{"compound": "F-terminated amorphous HfO2 (6.7 F nm⁻²)", "system": "surface Hf atom (bonded to 4 O and 2 F, and to F of the adsorbate; 3.2 Å below the adsorbate-free surface's top heavy atom) beside intact adsorbed SiF4, surface concentration Γ = 0.84 nm⁻²", "method": "PBEsol ΔSCF on r2SCAN+rVV10 geometries", "remark": "its lab check passed, but had no case like this; one small patch, and a learned potential made the glass; the surface is metastable, as it has a lower form; a bond of the surface opens; less sure for a transition metal in a compound", "Hf 4f7/2 core-level shift with respect to the substrate line [eV]": 0.94}